Task: estimate the r2SCAN+D3(BJ)-ATM result for O<sub>N</sub> in Zr<sub>2</sub>TiMo<sub>3</sub>N<sub>6</sub> (space group P312) (1/18 substitution) (remark: doubtful: the cells may differ in a second way, such as a distortion that only some of them made, so their differences needn't come from the stated change).
Answer: density of states within about 0.4 eV of the Fermi level 0.313 states/eV per atom

Q: What does r²SCAN give for Ca<sub>Ta</sub> (3-fold site) in TaN (space group P-62m) (1/18 substitution)?
A: The substitution energy is 2.07 eV.

Task: estimate the MACE-MPA-0 (machine-learned potential) result for Ba<sub>2</sub>Bi<sub>5</sub>As (space group Cm).
Answer: energy of formation -0.46 eV per atom

Q: What does HSE06 give for Si<sub>Al</sub> in In<sub>2</sub>AlPSb<sub>2</sub> (space group I-4m2) (1/5 substitution)?
A: The calculated widest gap near the Fermi level is 0.594 eV and the calculated gap between filled and empty levels is 0.000 eV.

Task: estimate the GW (G0W0 from r2SCAN) result for In<sub>2</sub>CrO<sub>6</sub> (space group I-42m).
Answer: onset of strong absorption (10 per μm) 4.144 eV, reflectance at 589 nm 14.66 %, refractive index at 589 nm 2.241, extinction coefficient at 589 nm 0.000, refractive index at 193 nm 2.232 and extinction coefficient at 193 nm 1.333

Task: estimate the LAK result for NbSnS<sub>3</sub>Se (space group Pm).
Answer: calculated band gap 0.00 eV

Task: estimate the r²SCAN result for BaN3Cl (space group P21/m).
Answer: onset of strong absorption (10 per μm) 4.889 eV, reflectance at 589 nm 10.66 %, refractive index at 589 nm 1.970, extinction coefficient at 589 nm 0.000, refractive index at 193 nm 0.965 and extinction coefficient at 193 nm 1.128

Task: estimate the HSE06 result for a (110) thin film of Pt<sub>3</sub>Cu (≈10-Å-thick layer, film plane {100} in the underlying cubic frame).
Answer: calculated band gap 0.00 eV